LDA on r²SCAN geometries gives the (10-10) IDB* in beryllia [P6<sub>3</sub>mc, no. 186] (3% tensile strain normal to the plane, including the work done against the constant normal stress) (remark: not checked against measurements) a planar fault energy of 214 mJ/m².
LAK on r²SCAN geometries gives an O atom (bonded to 4 Zn; 3.17 Å from the defect) at an O vacancy holding two H (charge 0; as two H on metals; the missing O was bonded to 1 Ga and 2 Zn; nearest metals Zn at 1.8 Å, Zn at 1.9 Å, Ga at 2.4 Å, Zn at 3.3 Å and Ga at 3.3 Å) in non-crystalline In–Ga–Zn oxide with [In]:[Ga]:[Zn] = 1:1:4 (remark: such values missed their lab check; a learned potential made the glass) a nuclear quadrupole coupling constant C_Q of ¹⁷O of 1.54 MHz.
B3LYP-D4/C-PCM with 12 explicit outer waters predicts that [CeF(H2O)7]²⁺ in aqueous solution (dodecahedral, doublet) (remark: a structure keeps a stray imaginary mode) has a ⟨d(Ce–F)⟩ of 2.307 Å, an average Ce–OH₂ bond length of 2.615 Å, a no. of H-bonds donated to outer H₂O of 13 and a number of hydrogen bonds donated to the solute by outer-shell water molecules of 6.
unimolecular rate theory on PBE0-D3(BJ) gives gaseous MoO2I (10 Pa diluted in 100 Pa N<sub>2</sub>) (remark: the same calculation in ωB97M-V missed its lab check on main-group rates) a log10(k<sub>max</sub> / s⁻¹) for total one-step unimolecular decomposition at 100 °C, with k<sub>max</sub> an upper bound of -29.8, a log10(k<sub>max</sub> / s⁻¹) for total one-step unimolecular decomposition at 200 °C, with k<sub>max</sub> an upper bound of -21.0, a log10(k<sub>max</sub> / s⁻¹) for total one-step unimolecular decomposition at 300 °C, with k<sub>max</sub> an upper bound of -15.3 and a log10(k<sub>max</sub> / s⁻¹) for total one-step unimolecular decomposition at 400 °C, with k<sub>max</sub> an upper bound of -11.4.